Simulation summary

DFT (r2SCAN) run on ordered Mg0.25Zn0.75Se (I-42m) finished: linear thermal expansion coefficient αa at 300 K = 7.2 ppm/°C, axial thermal expansivity (1/b)(db/dT) at 300 K = 7.2 ppm/°C, αc(300 K) = 7.7 ppm/°C
r2SCAN and r2SCAN+rVV10 run on LiOH·H2O (C2/m) finished: frequency of the highest polar LO mode = 3736 cm^-1